* Cu [Fm-3m], Zr-F pair (Zr on Cu's site and F on Cu's site), 108-site supercell, 2.05 Å apart, on lattice sites 2.53 Å apart, sharing 4 host neighbours: PBEsol on rescaled r²SCAN geometries (remark: the same calculation in r2SCAN missed its lab check on indium's pairs in Cu and Ag; the interaction reaches far, so further shells and periodic images may matter) pair binding energy (positive when binding is favorable) 0.946 eV